Computed values

* rhombohedral Tl₅Se₂ (R3̄m): DFT (PBEsol) net magnetic moment 0.00 μB/atom
* trigonal TiHfCCl₂ (P3m1): r²SCAN+rVV10 net magnetic moment 0.00 μB/atom
* tetragonal Sr₄As₂O (I4/mmm): DFT (PBEsol) net magnetic moment 0.00 μB/atom
* orthorhombic Hf₂ScS₄ (Amm2): r2SCAN meta-GGA net magnetic moment 0.00 μB/atom
* rhombohedral BeSiF₆ (R3̄): r²SCAN+rVV10 net magnetic moment 0.00 μB/atom
* triclinic Ga₄N₂H₅Cl₉ (P1): r²SCAN+D4 net magnetic moment 0.00 μB/atom
* cubic caesium molybdate (Fd3̄m): r2SCAN meta-GGA net magnetic moment 0.00 μB/atom
* monoclinic Li₄BN₅ (P2/m): r2SCAN meta-GGA net magnetic moment 0.00 μB/atom
* Ti2Si2N5 (P-3m1): r²SCAN+rVV10 net magnetic moment 0.00 μB/atom
* RbAu5P2 (R3m): r2SCAN meta-GGA net magnetic moment 0.00 μB/atom
* trigonal TlNaTeO₃ (P3₁): r²SCAN+rVV10 net magnetic moment 0.00 μB/atom
* ZrNiBi (F-43m): r2SCAN meta-GGA net magnetic moment 0.00 μB/atom
* Li4Ag2Te3 (P-3m1): DFT (PBEsol) net magnetic moment 0.00 μB/atom
* rhombohedral CdTlLiS₂ (R3m): r2SCAN meta-GGA net magnetic moment 0.00 μB/atom
* monoclinic AlRb₂CsF₆ (P2₁/m): r2SCAN meta-GGA net magnetic moment 0.00 μB/atom
* calcite-type indium borate (R3̄c): HSE06 hybrid DFT net magnetic moment 0.00 μB/atom